DFT (r2SCAN) gives AlFeIrTi [F-43m] a NN Fe–Al separation of 2.57 Å, a NN Ti–Fe separation of 2.57 Å and a NN Ti–Ir separation of 2.57 Å.